Mg3Ni4In [P4/mmm] by r2SCAN meta-GGA -> orbital-resolved DOS at E_F for Ni 3d (eV⁻¹ per Ni atom) 0.61, orbital-resolved DOS at E_F for In 5s (eV⁻¹ per In atom) 0.054, orbital-resolved DOS at E_F for In 5p (eV⁻¹ per In atom) 0.45
tetragonal TiCrNi₁₄ [P4/mmm] by r2SCAN meta-GGA -> orbital-resolved DOS at E_F for Ti 3d (eV⁻¹ per Ti atom) 0.36, orbital-resolved DOS at E_F for Cr 3d (eV⁻¹ per Cr atom) 1.09, orbital-resolved DOS at E_F for Ni 3d (eV⁻¹ per Ni atom) 1.17
monoclinic Na₃ScF₇ [Cm] by r2SCAN meta-GGA -> orbital-resolved DOS at E_F for Sc 3d (eV⁻¹ per Sc atom) 0.004, orbital-resolved DOS at E_F for F 2p (eV⁻¹ per F atom) 0.15
cubic LiY₃S₄ [Pm3̄m] by r2SCAN meta-GGA -> orbital-resolved DOS at E_F for Y 4d (eV⁻¹ per Y atom) 0.46, orbital-resolved DOS at E_F for S 3p (eV⁻¹ per S atom) 0.045
Y2Mg3Pd4 [P-3m1] by r2SCAN meta-GGA -> orbital-resolved DOS at E_F for Y 4d (eV⁻¹ per Y atom) 0.86, orbital-resolved DOS at E_F for Pd 4d (eV⁻¹ per Pd atom) 0.17
cubic Th₂U₂N₇ [Fd3̄m] by r2SCAN meta-GGA -> orbital-resolved DOS at E_F for Th 6d (eV⁻¹ per Th atom) 0.050, orbital-resolved DOS at E_F for Th 5f (eV⁻¹ per Th atom) 0.26, orbital-resolved DOS at E_F for U 6d (eV⁻¹ per U atom) 0.014, orbital-resolved DOS at E_F for U 5f (eV⁻¹ per U atom) 0.46, orbital-resolved DOS at E_F for N 2p (eV⁻¹ per N atom) 0.62
HfZr3N4 [R-3m] by r2SCAN meta-GGA -> orbital-resolved DOS at E_F for Hf 5d (eV⁻¹ per Hf atom) 0.38, orbital-resolved DOS at E_F for Zr 4d (eV⁻¹ per Zr atom) 0.52, orbital-resolved DOS at E_F for N 2p (eV⁻¹ per N atom) 0.10
monoclinic CuSeF [P2/m] by r2SCAN meta-GGA -> orbital-resolved DOS at E_F for Cu 3d (eV⁻¹ per Cu atom) 0.61, orbital-resolved DOS at E_F for Se 4p (eV⁻¹ per Se atom) 0.44, orbital-resolved DOS at E_F for F 2p (eV⁻¹ per F atom) 0.15
rhombohedral Sr₃Pd₂Pt₇ [R3̄m] by r2SCAN meta-GGA -> orbital-resolved DOS at E_F for Sr 4d (eV⁻¹ per Sr atom) 0.12, orbital-resolved DOS at E_F for Pd 4d (eV⁻¹ per Pd atom) 0.49, orbital-resolved DOS at E_F for Pt 5d (eV⁻¹ per Pt atom) 0.59
rhombohedral La₂Ni₁₆In [R3m] by r2SCAN meta-GGA -> orbital-resolved DOS at E_F for La 5d (eV⁻¹ per La atom) 0.30, orbital-resolved DOS at E_F for La 4f (eV⁻¹ per La atom) 0.046, orbital-resolved DOS at E_F for Ni 3d (eV⁻¹ per Ni atom) 1.03, orbital-resolved DOS at E_F for In 5s (eV⁻¹ per In atom) 0.11, orbital-resolved DOS at E_F for In 5p (eV⁻¹ per In atom) 0.22
Zr2AgN [Cmcm] by r2SCAN meta-GGA -> orbital-resolved DOS at E_F for Zr 4d (eV⁻¹ per Zr atom) 0.51, orbital-resolved DOS at E_F for Ag 4d (eV⁻¹ per Ag atom) 0.042, orbital-resolved DOS at E_F for N 2p (eV⁻¹ per N atom) 0.061
monoclinic Ba₂CuAu₆In [C2/m] by r2SCAN meta-GGA -> orbital-resolved DOS at E_F for Ba 5d (eV⁻¹ per Ba atom) 0.50, orbital-resolved DOS at E_F for Cu 3d (eV⁻¹ per Cu atom) 0.14, orbital-resolved DOS at E_F for Au 5d (eV⁻¹ per Au atom) 0.076, orbital-resolved DOS at E_F for In 5s (eV⁻¹ per In atom) 0.11, orbital-resolved DOS at E_F for In 5p (eV⁻¹ per In atom) 0.61